Simulation summary

formula  space group  case  method  remark  result
Sr(OH)₂·H₂O  Pmc2₁  valence-band holes  HSE06 + SOC  -  thermopower at 300 K for a doping level of 1e+18 cm⁻³ 686 μV K⁻¹; thermopower at 300 K for a doping level of 1e+19 cm⁻³ 488 μV K⁻¹; thermopower at 300 K for a doping level of 1e+20 cm⁻³ 292 μV K⁻¹; thermopower at 300 K for a doping level of 1e+21 cm⁻³ 120 μV K⁻¹
hexagonal GaO₃Y  P6₃cm  -  r²SCAN  -  mean Y on-site force constant 266 N/m; mean Ga on-site force constant 271 N/m; mean O on-site force constant 197 N/m
NaGaO2  Pna21  -  r²SCAN  signs depend on the cell's orientation  ionic Pockels coefficient r33 0.77 pm/V; ionic Pockels coefficient r23 -0.35 pm/V; ionic Pockels coefficient r42 -0.34 pm/V; ionic Pockels coefficient r51 -0.29 pm/V; ionic Pockels coefficient r13 -0.15 pm/V
Cu₂Se₂SiTe₂Zn  Fmm2  electron carriers  HSE06 + SOC  -  thermopower at 600 K for a doping level of 1e+18 cm⁻³ -427 μV K⁻¹; thermopower at 600 K for a doping level of 1e+19 cm⁻³ -239 μV K⁻¹; thermopower at 600 K for a doping level of 1e+20 cm⁻³ -99 μV K⁻¹
C₁₀H₈MnN₆O₄S₂  P1̄  -  HSE  -  high-frequency dielectric constant 3.53; index of refraction (n) 1.88; refractive index anisotropy (Δn) 0.407; reflectivity below the band gap 0.093; electronic polarizability 37.9 Å³ per formula unit
Al₂Mg₂S₅  P3̄m1  at 300 K  r²SCAN+rVV10  -  heat-carrier mean free path (median) 30 nm; median group velocity of heat-carrying phonons 3.3 km s⁻¹; median lifetime of heat-carrying phonons 9.1 ps
Al₂NiOTi₃  Fd3̄m  -  r²SCAN  -  electron-phonon interaction constant λ_el-ph 0.40; Σλ_ν/λ for the three lowest phonon branches (ν = 1–3) 3 %; superconducting transition temperature 0.52 K; superconducting Tc from anisotropic theory 0.53 K; superconducting transition temperature from the McMillan formula 0.58 K; Allen–Dynes T_c 0.59 K
AlBiSr₂Te₅  Cmc2₁  -  r²SCAN+rVV10 and r²SCAN  -  maximum longitudinal piezoelectric modulus e 0.29 C/m²; absolute hydrostatic piezoelectric constant d_h 6.6 pC/N; maximum thickness-mode electromechanical coupling coefficient k_t² 0.4 %; largest effective transverse piezoelectric coefficient of a clamped film 0.54 C/m²